DFT results

Formula & System & Functional & Remark & Result \\
\hline
zero-bias MIM junction of FE HfO2(001) (Pca2_1) with Mo(110) on both sides & 8 cation planes thick, bcc Mo strained to fit the film, abrupt single-domain model, polarization counted from cubic fluorite, with 1/2 O removed for each outermost cation at its top interface, at the bottom electrode & PBEsol with a finer k-mesh on r2SCAN+rVV10 geometries & the same calculation in r2SCAN+rVV10 missed its lab check; includes any change in the interface's bonding & change in electron Schottky barrier height on polarization reversal (P away from minus toward the electrode) -0.66 eV \\
shorted MIM capacitor with a wurtzite Al0.86B0.14N(0001) dielectric and Al(111) electrodes & 8 cation planes thick, ordered alloy with zigzag chains of the rarer cation, fcc Al strained to fit the film, abrupt single-domain model & TASK on r2SCAN+rVV10 geometries & the same calculation in r2SCAN+rVV10 missed its lab check; the electrode is strained by up to 5.2%; an electrode reconstructed; includes any change in the interface's bonding & change in electron Schottky barrier height on polarization reversal (P away from minus toward the electrode) -0.07 eV \\
a shorted capacitor of tetragonal (P4mm) BaTiO3 (001) between Pt(001) electrodes & 17 cation planes thick, ending in BaO, fcc Pt strained to fit the film, abrupt single-domain model, with Pb in place of all the outermost cations at its top interface, at the top electrode & RPBE on r2SCAN+rVV10 geometries & the same calculation in r2SCAN+rVV10 missed its lab check; includes any change in the interface's bonding & change in electron Schottky barrier height on polarization reversal (P away from minus toward the electrode) 0.26 eV \\
MFM capacitor at 0 V (ferroelectric: Pca21 Hf0.5Zr0.5O2 (111), both electrodes: Pt (111)) & 6 cation planes thick, ordered alloy, fcc Pt strained to fit the film, abrupt single-domain model, polarization counted from cubic fluorite, with Al in place of all the outermost cations and 1/2 O removed for each outermost cation at its top interface, at the top electrode & RPBE on r2SCAN+rVV10 geometries & the same calculation in r2SCAN+rVV10 missed its lab check; an electrode reconstructed; includes any change in the interface's bonding & change in electron Schottky barrier height on polarization reversal (P away from minus toward the electrode) -0.48 eV \\
polar Pca2_1 Hf0.5Zr0.5O2(001) slab between the O faces of two RuO2(100) electrodes shorted together & 8 cation planes thick, ordered alloy, rutile RuO2 strained to fit the film, abrupt single-domain model, polarization counted from cubic fluorite, with 1/2 O added for each outermost cation at its top interface, at the top electrode & PBEsol with a finer k-mesh on r2SCAN+rVV10 geometries & the same calculation in r2SCAN+rVV10 missed its lab check; sensitive to spin; includes any change in the interface's bonding & change in electron Schottky barrier height on polarization reversal (P away from minus toward the electrode) 0.01 eV \\
a shorted capacitor of wurtzite Al0.67Sc0.33N (0001) between Ti-ended TiN(111) electrodes & 8 cation planes thick, ordered alloy with zigzag chains of the rarer cation, rock-salt TiN strained to fit the film, abrupt single-domain model, with Nb in place of the metal of the electrode's first plane at its top interface, at the top electrode & RPBE on r2SCAN+rVV10 geometries & the same calculation in r2SCAN+rVV10 missed its lab check; the electrode is strained by up to 5.6%; includes any change in the interface's bonding & change in electron Schottky barrier height on polarization reversal (P away from minus toward the electrode) -0.87 eV \\
a shorted capacitor of polar (Pca21) Hf0.5Zr0.5O2 (001) between RuAl(110) electrodes & 8 cation planes thick, ordered alloy, CsCl-type RuAl strained to fit the film, abrupt single-domain model, polarization counted from cubic fluorite, with 1 O removed for each outermost cation at its top interface, at the top electrode & PBEsol with a finer k-mesh on r2SCAN+rVV10 geometries & the same calculation in r2SCAN+rVV10 missed its lab check; a band edge may be pinned at the Fermi level; includes any change in the interface's bonding & change in electron Schottky barrier height on polarization reversal (P away from minus toward the electrode) 1.00 eV \\
polar Pca2_1 HfO2(001) slab between the Nb faces of two NbN(111) electrodes shorted together & 8 cation planes thick, rock-salt NbN strained to fit the film, abrupt single-domain model, polarization counted from cubic fluorite & PBEsol with a finer k-mesh on r2SCAN+rVV10 geometries & the same calculation in r2SCAN+rVV10 missed its lab check; includes any change in the interface's bonding & change in electron Schottky barrier height on polarization reversal (P away from minus toward the electrode) -0.82 eV \\
shorted MIM capacitor with a wurtzite Ga0.67Sc0.33N(0001) dielectric and Cu(111) electrodes & 8 cation planes thick, ordered alloy with zigzag chains of the rarer cation, fcc Cu strained to fit the film, abrupt single-domain model & r2SCAN+rVV10 & this method missed its lab check; includes any change in the interface's bonding & change in electron Schottky barrier height on polarization reversal (P away from minus toward the electrode) -0.03 eV; effective screening length of the electrodes -0.001 Å \\
(0001)-oriented wurtzite Zn0.67Mg0.33O between short-circuited nitrogen-terminated ZrN(111) electrodes & 8 cation planes thick, ordered alloy with zigzag chains of the rarer cation, rock-salt ZrN strained to fit the film, abrupt single-domain model & RPBE on r2SCAN+rVV10 geometries & the same calculation in r2SCAN+rVV10 missed its lab check; an electrode reconstructed; a band edge is near the Fermi level in r2SCAN+rVV10, so carriers may spill into the film; includes any change in the interface's bonding & change in electron Schottky barrier height on polarization reversal (P away from minus toward the electrode) 0.57 eV \\
MFM capacitor at 0 V (ferroelectric: Pca21 Hf0.5Zr0.5O2 (111), both electrodes: Rh (111)) & 6 cation planes thick, ordered alloy, fcc Rh strained to fit the film, abrupt single-domain model, polarization counted from cubic fluorite, with 1 O added for each outermost cation at its top interface, at the bottom electrode & PBEsol on r2SCAN+rVV10 geometries & the same calculation in r2SCAN+rVV10 missed its lab check; includes any change in the interface's bonding & change in electron Schottky barrier height on polarization reversal (P away from minus toward the electrode) 0.01 eV \\
wurtzite Zn0.67Mg0.33O(0001) capacitor with B-terminated ZrB2(0001) electrodes under short-circuit boundary conditions & 8 cation planes thick, ordered alloy with zigzag chains of the rarer cation, AlB2-type ZrB2 strained to fit the film, abrupt single-domain model & PBEsol with a finer k-mesh on r2SCAN+rVV10 geometries & the same calculation in r2SCAN+rVV10 missed its lab check; carriers spilled into the film in r2SCAN+rVV10, so barriers and fields reflect a pinned band edge, not the interface; includes any change in the interface's bonding & change in electron Schottky barrier height on polarization reversal (P away from minus toward the electrode) -1.95 eV \\